Simulation summary

compound	case	functional	remark	result
atomic N adsorbed on Ru(0001)	-	rev-vdW-DF2	-	net Bader charge on the adsorbate -0.87 e; work function change on adsorption (one adsorbate per 1.02 nm²) 0.06 eV; highest harmonic wavenumber of the adsorbate 534 cm-1
MoOCl4 on Mo(110) precovered with 0.5 ML O in threefold hollow sites, (2×1) cell	coverage 0.89 × 10¹⁴ cm⁻², molecular state	r²SCAN+rVV10	partly dissociated, with a bond stretched by over 18%; at best metastable, as a reacted form is lower in r2SCAN+rVV10	net Bader charge on the adsorbate -1.13 e; work function change on adsorption 0.80 eV; magnitude of the adsorbate's Hirshfeld spin moment 1.86 μB